Simulation summary

Li$_{8}$N$_{2}$Te (space group No. 109), Br-for-Te substitution ($\mathrm{Br_{Te}}$), substitution level 1/4 by GGA-PBEsol (remark: doubtful: this method may have relaxed the cell to another structure than the given one) => net spin magnetisation per cell 0.444 Bohr magnetons, maximum atom-resolved spin moment 0.011 Bohr magnetons
orthorhombic cadmium orthostannate, Li-for-Cd substitution ($\mathrm{Li_{Cd}}$), substitution level 1/8 by GGA-PBEsol => net spin magnetisation per cell 0.953 Bohr magnetons, maximum atom-resolved spin moment 0.158 Bohr magnetons
barium metavanadate (BaV$_{2}$O$_{6}$) (space group No. 21), Ti-for-vanadium substitution ($\mathrm{Ti_{V}}$) (site 1 of 2), substitution level 1/6 by LDA+U => net spin magnetisation per cell 1 Bohr magnetons, maximum atom-resolved spin moment 0.471 Bohr magnetons
PdPbF$_{6}$ (space group No. 166), neutral H in an interstitial position ($\mathrm{H_{i}}$), 32 atoms/cell by r²SCAN+rVV10 => net spin magnetisation per cell 1 Bohr magnetons, maximum atom-resolved spin moment 0.638 Bohr magnetons